rev-vdW-DF2 gives an ordered monolayer of the alcohol C8H18O (R-OH → RO* + H*, R = octyl, H* on a surface anion) on clean RuO2(110) surface (2.55 molecules per nm², 1 per cell) (remark: not checked against measurements; r2SCAN+rVV10's magnetism here may be an artefact; without spin, though the layer may be magnetic) a grafting energy per molecule from the vapour onto the ungrafted surface (favourable when negative) of -2.44 eV and a monolayer formation energy per unit area from the uncoated surface and the gas (negative if favourable) of -6.2 eV/nm².
optB88-vdW on rev-vdW-DF2 geometries gives an ordered monolayer of the alcohol C4H10O (R-OH → RO* + ½ H2, R = butyl) on (111) face of bare silver (3.97 molecules per nm², 2 per cell) (remark: not checked against measurements) a grafting energy per molecule from the vapour onto the ungrafted surface (favourable when negative) of -0.21 eV.
rev-vdW-DF2 gives an ordered monolayer of the phosphonic acid C10H6F17O3P (R-PO(OH)2 → RPO3H* + H*, R = 1H,1H,2H,2H-perfluorodecyl, H* on a surface anion) on bare GaN(10-10) (3.04 molecules per nm², 1 per cell) (remark: not checked against measurements; protons moved, so the layer isn't quite the equation's product) a grafting energy per molecule from the vapour onto the ungrafted surface (favourable when negative) of -5.83 eV and a monolayer formation energy per unit area from the uncoated surface and the gas (negative if favourable) of -17.7 eV/nm².
BEEF-vdW on rev-vdW-DF2 geometries predicts that an ordered monolayer of the thiol C11H24OS (R-SH → RS* + H*, R = 11-hydroxyundecyl, H* on a surface anion) on bare rutile TiO2(110) (5.23 molecules per nm², 2 per cell) (remark: not checked against measurements; sensitive to the slab's thickness; not every molecule is bonded to the surface; protons moved, so the layer isn't quite the equation's product) has a grafting energy per molecule from the vapour onto the ungrafted surface (favourable when negative) of -1.02 eV.
r2SCAN+rVV10 on rev-vdW-DF2 geometries predicts that an ordered monolayer of the thiol C8H18S (R-SH → RS* + ½ H2, R = octyl) on clean RuAl(110) surface (5.32 molecules per nm², 2 per cell) (remark: not checked against measurements; r2SCAN+rVV10's magnetism here may be an artefact) has a grafting energy per molecule from the vapour onto the ungrafted surface (favourable when negative) of -2.65 eV and a bare-substrate work function of 4.81 eV.
BEEF-vdW on rev-vdW-DF2 geometries gives an ordered monolayer of the phosphonic acid C4H11O3P (R-PO(OH)2 → RPO3* + H2, R = butyl) on bare NiAl(110) (4.33 molecules per nm², 1 per cell) (remark: not checked against measurements) a grafting energy per molecule from the vapour onto the ungrafted surface (favourable when negative) of -2.05 eV and a bare-substrate work function of 4.93 eV.
optB88-vdW on rev-vdW-DF2 geometries predicts that an ordered monolayer of C6H6O (R-OH → RO* + H*, R = phenyl, H* on a surface anion) on bare rutile GeO2(110) (3.74 molecules per nm², 2 per cell) (remark: not checked against measurements; sensitive to the slab's thickness) has a grafting energy per molecule from the vapour onto the ungrafted surface (favourable when negative) of -1.68 eV.
optB88-vdW on rev-vdW-DF2 geometries gives an ordered monolayer of the amine C18H39N (R-NH2 → RNH2*, R = octadecyl) on bare Ir(111) (3.93 molecules per nm², 1 per cell) (remark: not checked against measurements; a thicker slab probably binds a little more strongly) a grafting energy per molecule from the vapour onto the ungrafted surface (favourable when negative) of -3.27 eV.